crystal; space group; system; method; remark; result; lab value
ZnInAlO4; Imma; -; PBEsol; doubtful; hole effective mass (harmonic mean over directions) 1.380 m₀; -
Cs2Pb2ClBr5; Fmm2; -2.4% isotropic strain within the (010) plane; rev-vdW-DF2; -; hole effective mass (harmonic mean over directions) 0.242 m₀; -
K3SbS4; Cmc21; -1% biaxial strain in the (001) plane; PBE; -; "hole effective mass (harmonic mean over directions) 1.496 m₀; energy relative to the unstrained structure 0.751 meV/atom; half-trace of the in-plane stress tensor (compression negative) -0.345 GPa"; -
ordered Hf0.25Ti0.75O2; Cmmm; -1.5% isotropic strain within the (010) plane; PBEsol; -; "hole effective mass (harmonic mean over directions) 2.608 m₀; half-trace of the in-plane stress tensor (compression negative) -10.14 GPa"; -
CdSn2ZnO4; Imm2; -; LDA; -; hole effective mass (harmonic mean over directions) 0.557 m₀; -
CdZnS2; P3m1; +4.5% biaxial strain in the (0001) plane, other dimensions held; PBEsol; -; hole effective mass (harmonic mean over directions) 0.363 m₀; -
bismuth(III) telluride; R-3m; ε_biax = -2.25% in the (0001) plane, all other strains zero; PBEsol; doubtful: the gap is so narrow that the bands may be inverted; hole effective mass (harmonic mean over directions) 0.041 m₀; unstrained Bi2Te3 (R-3m): hole mass = 0.21 m_e (300 K)
Sc2GaAlO6; R3; -; RPBE; doubtful; hole effective mass (harmonic mean over directions) 1.270 m₀; -